DFT results

## Cu2Au7Zn3 (P-62m)
LDA results
average volume per atom: 15 Å^3/atom